We ran r²SCAN+rVV10 with HSE06 band edges on PtF4(010) (Fdd2) grown on SnF4(001) (I4/mmm), lattice match 2 and found that its valence band discontinuity ΔEv (positive if higher in PtF4) is 0.970 eV and its conduction band discontinuity ΔEc (positive if higher in PtF4) is -1.27 eV.